Simulation summary

According to r2SCAN, Li at the coincidence interface of Cu(111) with N-terminated TiN(111) (one solute atom per 0.66 nm², matched at 4:3 surface cells, rotated by 30°, TiN strained by -2.4% and -2.4%) (remark: not checked against measurements; an idealized interface, with no sites tried inside the TiN) has an E_seg^FS, solute from a bulk substitutional site in Cu to the TiN fracture surface (negative = binding) of -3.04 eV.
According to r2SCAN, Si at the Ta-terminated Cu(111)/B1-TaN(111) coincidence interface (area per solute 0.72 nm², supercell with 13:9 surface cells, rotation angle 13.9°, in-plane strains in TaN of -2.3% and -2.3%) (remark: not checked against measurements; an idealized interface, with no sites tried inside the TaN; the partner has distorted; the conductor would break within itself first) has an E_seg^FS, solute from a bulk substitutional site in Cu to the TaN fracture surface (negative = binding) of -0.54 eV.
At the r2SCAN level, Ti impurity at the coincidence interface of (111)-oriented Cu and (110)-oriented W (Γ = 1/1.11 atoms/nm², 10:8 interface supercell, twisted by 5.3°, W lattice strained -0.3% and -2.3%) (remark: not checked against measurements; an idealized interface, with no sites tried inside the W; the conductor would break within itself first) shows a free-surface segregation energy of a solute from a substitutional site in bulk Cu to the Cu fracture surface (negative if bound) of -0.11 eV.
According to r2SCAN, W impurity at the coincidence interface of (111)-oriented Cu and (0001)-oriented Ru (Γ = 1/0.72 atoms/nm², 13:12 interface supercell, twisted by 16.1°, Ru lattice strained -2.7% and -2.7%) (remark: not checked against measurements; an idealized interface, with no sites tried inside the Ru; the conductor would break within itself first) has a solute segregation energy from a bulk Cu substitutional site to the Ru fracture surface (negative = favourable) of -0.42 eV.
According to r2SCAN, F at the Σ5 (001) twist grain boundary in fcc Cu (areal solute density 1/0.64 nm⁻²) (remark: not checked against measurements) has a FS segregation energy with the solute in its most stable site on either fracture surface, substitutional site in bulk Cu as zero (negative = bound) of -2.54 eV.
At the r2SCAN level, S at the coincidence interface of Cu(111) with Mo(110) (one solute atom per 1.11 nm², matched at 10:8 surface cells, rotated by 5.3°, Mo strained by 0.3% and -1.7%) (remark: not checked against measurements; an idealized interface, with no sites tried inside the Mo; the conductor would break within itself first) shows a solute segregation energy from a bulk Cu substitutional site to the Mo fracture surface (negative = favourable) of -3.96 eV.